{"compound": "Pt4AuCu", "space_group": "P4/mmm", "system": "(110) surface plane, 5.9 Å film", "method": "AM05", "remark": "doubtful: it includes the strain energy of another functional's geometry", "γ_surf [J/m2]": 2.21}
{"compound": "K2Li4SbAs", "space_group": "Pmm2", "method": "AM05", "E_f [eV atom⁻¹]": -0.53}
{"compound": "In3Te", "space_group": "R-3m", "system": "neutral interstitial C (C_i), 28-atom cell, from the pure elements", "method": "r²SCAN+rVV10+SOC", "formation energy E_f [eV]": 2.84}
{"compound": "corundum-type In2O3", "space_group": "R-3c", "system": "(11-20) surface, 8.3 Å film", "method": "HISS", "remark": "doubtful: it includes the strain energy of another functional's geometry", "γ_surf [J/m2]": 1.51}